Simulation summary

| Compound | Symmetry | Theory | Remark | Direct absorption edge (α = 1 μm⁻¹) [eV] | Calculated absorption edge offset above E_g [eV] | Direct absorption edge (α = 10 μm⁻¹) [eV] | α_dir(589 nm) [per μm] | Maximum theoretical PV efficiency for a 0.5-micrometer-thick absorber (direct absorption only) [%] |
|---|---|---|---|---|---|---|---|---|
| sodium lithium thallium fluoride NaLi2TlF6 | R3 | r2SCAN shifted to the HSE06 gap | - | 5.43 | 0.33 | 5.82 | 0.00 | 0.0 |
| BaMnO2Cl | Cmcm | r2SCAN+U shifted to the HSE06 gap | - | 5.02 | 0.25 | 5.64 | 0.00 | 0.0 |
| Ca3Er2UN6 | C2/m | r2SCAN shifted to the HSE06 gap | 4f levels left out | 2.83 | 0.07 | 3.01 | 0.00 | 6.4 |
| walstromite (BaCa2Si3O9) | - | r2SCAN shifted to the HSE06 gap | - | 7.38 | 0.87 | 8.12 | 0.00 | 0.0 |
| ordered Rb1.5K0.5AuH3 | P-3m1 | r2SCAN shifted to the HSE06 gap | - | 3.18 | 0.34 | 3.49 | 0.00 | 3.1 |
| CaAtF | P4/nmm | r2SCAN shifted to the HSE06 gap+SOC | - | 3.37 | 0.12 | 4.02 | 0.00 | 1.9 |
| magnesium iron titanium oxide MgFeTiO4 | P41 | r2SCAN+U shifted to the HSE06 gap | - | 2.98 | 0.34 | 4.13 | 0.00 | 4.4 |
| Cs2Pb3Br8 | C2/m | r2SCAN+rVV10 shifted to the HSE06 gap | - | 4.24 | 0.32 | 4.57 | 0.00 | 0.0 |
| barium calcium vanadium oxide BaCa2V2O8 | R-3m | r2SCAN shifted to the HSE06 gap | - | 5.33 | 0.23 | 5.36 | 0.00 | 0.0 |
| scandium gallium molybdenum oxide ScGa2MoO6 | C2/c | r2SCAN+U shifted to the HSE06 gap | - | 3.43 | 0.66 | 4.62 | 0.00 | 1.9 |
| NaCO2Cl | C2/m | r2SCAN shifted to the HSE06 gap | - | 6.15 | 0.10 | 7.21 | 0.00 | 0.0 |
| PbFCl-type EuIF | - | r2SCAN+rVV10 shifted to the HSE06 gap | - | 3.46 | 0.10 | 3.88 | 0.00 | 1.4 |
| tetrafluorophosphorane (PHF4) | P21/c | r2SCAN+rVV10 shifted to the HSE06 gap | - | 9.63 | 0.07 | 9.90 | 0.00 | 0.0 |
| thallium zinc scandium fluoride TlZnScF6 | Imma | r2SCAN shifted to the HSE06 gap | - | 6.55 | 0.52 | 7.26 | 0.00 | 0.0 |
| lithium mercury chloride LiHgCl3 | Cmc21 | r2SCAN+rVV10 shifted to the HSE06 gap | - | 3.53 | 0.30 | 4.35 | 0.00 | 1.2 |
| C17H10Br2F2N6 | P21/m | r2SCAN+rVV10 shifted to the HSE06 gap | - | 3.61 | 0.06 | 4.12 | 0.00 | 0.8 |
| CaMgOS | Pca21 | r2SCAN shifted to the HSE06 gap | - | 4.55 | 0.43 | 4.89 | 0.00 | 0.0 |
| silver magnesium gallium fluoride AgMgGaF6 | P-31c | r2SCAN shifted to the HSE06 gap | - | 5.26 | 0.70 | 8.00 | 0.00 | 0.0 |
| BaMgHgF6 | Imma | r2SCAN shifted to the HSE06 gap | - | 5.21 | 0.64 | 5.76 | 0.00 | 0.0 |
| C13H14N2O4S2 | P21 | r2SCAN+rVV10 shifted to the HSE06 gap | - | 5.10 | 0.20 | 5.13 | 0.00 | 0.0 |
| Sr3(SeO3)2Cl2 | C2 | r2SCAN shifted to the HSE06 gap | - | 5.75 | 0.06 | 6.54 | 0.00 | 0.0 |
| cesium rubidium magnesium chloride CsRb2Mg2Cl7 | I4/mmm | r2SCAN+rVV10 shifted to the HSE06 gap | - | 6.34 | 0.26 | 7.24 | 0.00 | 0.0 |
| ordered LiGaSe1.5S0.5 | C2 | r2SCAN shifted to the HSE06 gap | - | 3.48 | 0.09 | 4.03 | 0.00 | 1.4 |
| C5H10N2O5 | C2/c | r2SCAN+rVV10 shifted to the HSE06 gap | - | 6.70 | 0.13 | 7.25 | 0.00 | 0.0 |
| magnesium manganese bromide MgMn5Br12 | C2/m | r2SCAN+U+rVV10 shifted to the HSE06 gap | - | 4.88 | 0.78 | 5.53 | 0.00 | 0.0 |
| Rb2LiBS3 | C2 | r2SCAN+rVV10 shifted to the HSE06 gap | - | 4.24 | 0.16 | 4.75 | 0.00 | 0.0 |
| K3ReO4 | I-42m | r2SCAN shifted to the HSE06 gap | - | 3.47 | 0.03 | 3.54 | 0.00 | 1.4 |
| Sc2P3N7 | P-421m | r2SCAN shifted to the HSE06 gap | - | 4.76 | 0.57 | 5.00 | 0.00 | 0.0 |
| cesium strontium iridium chloride CsSrIrCl6 | P312 | r2SCAN+rVV10 shifted to the HSE06 gap | - | 3.91 | 0.08 | 5.81 | 0.00 | 0.1 |
| rubidium plutonium niobium oxide Rb3PuNb2O8 | P-3m1 | r2SCAN shifted to the HSE06 gap | - | 3.36 | 0.24 | 4.38 | 0.00 | 1.1 |
| C13H13NO4 | P-1 | r2SCAN+rVV10 shifted to the HSE06 gap | - | 3.28 | 0.02 | 3.96 | 0.00 | 1.4 |
| sodium lithium scandium fluoride NaLiScF5 | C2/c | r2SCAN shifted to the HSE06 gap | - | 9.31 | 0.18 | 9.45 | 0.00 | 0.0 |